First-principles data

crystal & space group & functional & result \\
\hline
NaLaS2 & P-3m1 & DFT (r2SCAN) & density 3.63 g/cm³; signed distance to the hull of all other phases (positive above) 29 meV atom⁻¹; cohesive energy of the solid 4.83 eV/atom \\
CsFe2F7 & Amm2 & r²SCAN+U & density 4.04 g/cm³; signed distance to the hull of all other phases (positive above) 3 meV atom⁻¹ \\
NbBO4 & I41/amd & DFT (r2SCAN) & electronic contribution to the dielectric constant from r2SCAN 5.47 \\
Zr2N2Te & I4/mmm & PET-MAD, harmonic (on a structure that the potential relaxed and DFT didn't) & frequency of the softest zone-centre optic mode with a machine-learning interatomic potential (negative when imaginary) 54 cm^-1; highest Γ-point phonon frequency without LO-TO splitting (machine-learning potential) 677 cm^-1; minimum phonon frequency over cell-doubling q-points with a machine-learned interatomic potential (negative values denote imaginary frequencies) -31 cm^-1; imaginary soft-mode frequency from an ML potential (most negative value, 0 if none) -31 cm^-1; MLIP maximum phonon frequency 762 cm^-1 \\